Simulation summary

We ran r2SCAN+rVV10 on tetragonal intermetallic ZnIn₂Bi (P4/mmm, no. 123) and found that its density of states at the Fermi level with spin-orbit coupling is 0.40 per eV per atom. When orthorhombic intermetallic ScPd₈Bi₂ (Immm, no. 71) is calculated with DFT-r2SCAN, the density of states at the Fermi level with spin-orbit coupling is 0.33 per eV per atom.